Simulation summary

At the mBEEF level, triclinic Pb3MgTeS2Se (P1, triclinic) (P = 1 GPa) shows a calculated minimum direct band gap of 1.436 eV. According to PBEsol+D3(BJ), trigonal AlInPAs (P3m1, trigonal) has a calculated minimum direct band gap of 0.942 eV. According to GW (G₀W₀@PBE), tetragonal hafnium germanate (HfGeO4) (I-4m2, tetragonal) (using the TiGeO4 cell parameters) has a calculated minimum direct band gap of 6.720 eV. According to HSEsol, monoclinic SeOCl2 (P2_1/m, monoclinic) (P = 0.5 GPa) has a calculated minimum direct band gap of 4.290 eV and a 50th-percentile optical transition energy of 7.673 eV. At the HISS+SOC level, triclinic C4Cl4S3 (P-1, triclinic) shows a calculated minimum direct band gap of 3.621 eV. According to r2SCAN0, KBr3 (R-3m) has a calculated minimum direct band gap of 4.478 eV. At the r2SCAN level, orthorhombic Sn3TiO8 (Immm, orthorhombic) ((001)-plane biaxial strain: -1%) shows a calculated minimum direct band gap of 2.707 eV. According to MN12-SX, monoclinic GaAgMg2SeO3 (Cm, monoclinic) has a calculated minimum direct band gap of 2.498 eV. According to HSE06, monoclinic gallium orthoniobate (GaNbO4) (C2/m, monoclinic) (+1.5% axial strain along [100] at fixed cross-section) has a calculated minimum direct band gap of 5.510 eV, a strain energy per atom of 2.063 meV atom⁻¹ and a uniaxial normal stress (compression negative) of 3.766 GPa. According to r2SCAN+D3(BJ), CB4Cl6O (R3m) (at 0.5 GPa) has a calculated minimum direct band gap of 4.522 eV. According to r2SCANh, monoclinic Ga2Li2SiS6 (Cc, monoclinic) has a calculated minimum direct band gap of 3.670 eV. At the r2SCAN+D3(BJ) level, InGa2TeSe2 (P3m1) (at 1 GPa) shows a calculated minimum direct band gap of 0.532 eV. At the r2SCAN level, cubic PdRb2H6 (Fm-3m, cubic) ((001)-plane biaxial strain: -1%) shows a calculated minimum direct band gap of 3.804 eV. At the HSE06 level, orthorhombic SnCu2Te3 (Imm2, orthorhombic) (P = 1 GPa) (remark: doubtful) shows a calculated minimum direct band gap of 0.336 eV. At the HSE06 level, trigonal PbZn2S3 (P-3m1, trigonal) shows a calculated minimum direct band gap of 1.938 eV. According to DD-r2SCANH, cubic BiTiBaNaO6 (F-43m, cubic) has a calculated minimum direct band gap of 2.705 eV. At the GW (G₀W₀@r2SCAN) level, orthorhombic dialuminum triselenide (Al2Se3) (Pna2_1, orthorhombic) (P = 3 GPa) shows a calculated minimum direct band gap of 1.916 eV. Measurements on Al2Se3 (defect wurtzite, P63mc) at ambient pressure find a band gap of 3.1 eV (300 K). According to PBE0, rhombohedral Hg2Zn2SSe3 (R3m, rhombohedral) has a calculated minimum direct band gap of 1.313 eV. According to WC, monoclinic InLaCa2S4 (P2/m, monoclinic) (+2.4% equibiaxial strain in (001), other strain components zero) (remark: doubtful: the gap is so narrow that the bands may be crossed or inverted) has a calculated minimum direct band gap of 0.760 eV. At the HSE06 level, tetragonal lead titanium oxide (P4mm, tetragonal) (sheared by +2.25% between the [110] and [001] axes) shows a calculated minimum direct band gap of 3.961 eV, a directional harmonic mean hole mass ⟨1/mh*⟩⁻¹ of 0.551 m₀, a strain energy per atom of 0.942 meV atom⁻¹ and a shear component of the stress tensor of 0.988 GPa. According to rVV10, triclinic C9H7As3 (P-1, triclinic) has a calculated minimum direct band gap of 0.751 eV. According to RS-DDH, monoclinic C2N2O6S2 (C2/c, monoclinic) (P = 1.5 GPa) has a calculated minimum direct band gap of 6.998 eV. At the LDA level, hexagonal WMgN2 (P6_3/mmc, hexagonal) shows a calculated minimum direct band gap of 1.684 eV. At the HSE06 level, orthorhombic Al3InAsPSb2 (I2_12_12_1, orthorhombic) (using the InGa3AsPSb2 cell parameters) shows a calculated minimum direct band gap of 1.716 eV.